First-principles data

| Compound | System | Functional | Remark | Result |
|---|---|---|---|---|
| Cu₂O(100) with a bridging OH density of 5.6 nm⁻², as a model of the native oxide on Cu | reaction O-[C3H9Si]* + Ru(EtCp)2 → O-Ru(EtCp)* + [C3H9Si]EtCp (Ru(EtCp)2 = bis(ethylcyclopentadienyl)ruthenium) at a full inhibitor layer of (dimethylamino)trimethylsilane (bound by SiMe3(NMe2) + H* → SiC3H9* + C2H7N; 2.8 per nm²), 1.43 nm² cell | HSE06-D3(BJ)//r2SCAN+rVV10 | not checked against measurements; from a constrained structure, not a true saddle | transition-state level, with the zero of energy at the separated reactants 5.47 eV; Ea from the adsorbed state 6.23 eV |
| clean W(110) | reaction Mo(CO)6 → Mo(CO)5* + CO* at a full inhibitor layer of benzotriazole (bound by benzotriazole → C6H5N3*; 2.0 per nm²), 1.48 nm² cell | rev-vdW-DF2//r2SCAN+rVV10 | not checked against measurements; from a constrained structure, not a true saddle | transition-state level, with the zero of energy at the separated reactants -0.85 eV; increase in TS energy caused by the inhibitor, relative to the uninhibited surface, each at its best site 3.99 eV |
| a-SiO₂ | reaction Si-O + HF → Si-F + H-O of one molecule with one Si-O bond, at one 1.63 Å bond picked for a low transition state, with the attacked Si bonded to 4 O, and the leaving O to 2 Si at an angle of 125° to the bond | PBE0-D3(BJ) on r2SCAN+rVV10 geometries | barely checked against measurements; a learned potential made the glass; probably about 0.2 eV too low, to judge by coupled cluster on molecules | reaction barrier measured from the free molecule and the empty glass 0.57 eV; energy barrier relative to the most stable pre-reaction complex at the bond 0.89 eV |
| clean Mo(110) | reaction MoOCl4 → MoCl4* + O* at a full inhibitor layer of acetylacetone (enol) (bound by Hacac → C5H7O2* + ½ H2; 3.3 per nm²), 1.54 nm² cell | optB88-vdW//r2SCAN+rVV10 | not checked against measurements; from a constrained structure, not a true saddle; the inhibitors move aside, over an unknown barrier | transition-state level, with the zero of energy at the separated reactants -0.45 eV; increase in TS energy caused by the inhibitor, relative to the uninhibited surface, each at its best site 5.15 eV |
| amorphous Si₃N₄ with 4.3 NH₂ and 4.3 NH per 100 Å² of surface | reaction Ru(tmm)(CO)3 → Ru(tmm)(CO)2* + CO (Ru(tmm)(CO)3 = tricarbonyl(trimethylenemethane)ruthenium) at a full inhibitor layer of acetic acid (bound by AcOH + NH2* → C2H3O2* + NH3; 4.3 per nm²), less one molecule per cell,, 1.16 nm² cell | ωB97M-V//r2SCAN+rVV10 | not checked against measurements; its edge-sharing tetrahedra may be unusually reactive; one patch of a glass that a learned potential made; the slab has a lower form | transition-state level, with the zero of energy at the separated reactants 0.83 eV; Ea from the adsorbed state 1.56 eV; increase in TS energy caused by the inhibitor, relative to the uninhibited surface, each at its best site -0.02 eV; reaction energy from the separated reactants to the adsorbed products 0.21 eV; net reaction energy with reactants and products at infinite separation 0.39 eV |
| amorphous TiO2 with 4.1 OH per nm² | reaction O-H* + HfCl4 → O-HfCl3* + HCl at a full inhibitor layer of pyridine (bound by pyridine + H* → C5H6N*; 1.4 per nm²), 1.46 nm² cell | optB88-vdW//r2SCAN+rVV10 | not checked against measurements; from a constrained structure, not a true saddle; includes a rearrangement of the surface; one patch of a glass that a learned potential made; the reference layer relaxed to a lower form | transition-state level, with the zero of energy at the separated reactants -1.19 eV; Ea from the adsorbed state 0.43 eV; increase in TS energy caused by the inhibitor, relative to the uninhibited surface, each at its best site 0.20 eV |
| bare Cu(111) | reaction [C5H7O2]* + Hf(NEtMe)4 → NEtMe* + [C5H7O2]Hf(NEtMe)3* (Hf(NEtMe)4 = tetrakis(ethylmethylamido)hafnium) at a full inhibitor layer of acetylacetone (enol) (bound by Hacac → C5H7O2* + ½ H2; 2.7 per nm²), less one molecule per cell,, 1.48 nm² cell | rev-vdW-DF2//r2SCAN+rVV10 | not checked against measurements; from a constrained structure, not a true saddle | transition-state level, with the zero of energy at the separated reactants -0.77 eV; Ea from the adsorbed state 0.20 eV |
| a-Ta₂O₅ with an OH site density of 4.7 sites/nm² | reaction [C4H9O3P]H* + MoCl5 → [C4H9O3P]MoCl4* + HCl at a full inhibitor layer of butylphosphonic acid (bound by BuPO3H2 + OH* → PC4H10O3* + H2O; 4.7 per nm²), less one molecule per cell,, 1.27 nm² cell | r2SCAN+rVV10 | not checked against measurements; from a constrained structure, not a true saddle; one patch of a glass that a learned potential made; the products lie above the transition state; the reference layer relaxed to a lower form; the slab has a lower form | transition-state level, with the zero of energy at the separated reactants -0.75 eV |